We ran r2SCAN+rVV10 on an isolated HfO2(101) slab of 8 cation layers cleaved from the bulk polar orthorhombic Pmn21 phase (indexed on a 3.4 × 5.1 × 3.8 Å cell, bare, faces named by its polarization as cut) (remark: not checked against measurements) and found that its parent-crystal ΔE vs. bulk monoclinic (P21/c) is 109.9 meV per cation.

We ran r2SCAN+rVV10 on a free-standing Hf0.5Zr0.5O2 slab (parent phase: tetragonal P42/nmc, orientation: (112), cation layers: 8) (indexed on a 3.6 × 3.6 × 5.2 Å cell, Hf and Zr in alternate planes, with 3 H2O taken up on each face per 37 Å² cell) (remark: not checked against measurements) and found that its parent-crystal ΔE vs. bulk monoclinic (P21/c) is 94.9 meV per cation.

When a free-standing ZrO2 slab (parent phase: tetragonal P42/nmc, orientation: (100), cation layers: 8) (indexed on a 3.6 × 3.6 × 5.2 Å cell, bare) is calculated with r2SCAN+rVV10 (remark: not checked against measurements), the parent-crystal ΔE vs. bulk monoclinic (P21/c) is 60.9 meV per cation.